When off-center H_Al in Al₃Nb (I4/mmm, no. 139) (Al(4d) site in the D0_22 phase) is calculated with RPBE (remark: not checked against measurements), the formation energy relative to that of H's most stable site (extreme Al-rich limit, where a native defect costs no energy) is 2.22 eV, the formation energy relative to that of H's most stable site (extreme Nb-rich limit, where a native defect costs no energy) is 0.97 eV and the formation energy relative to that of H's most stable site (chemical potentials midway between their two extremes) is 1.45 eV.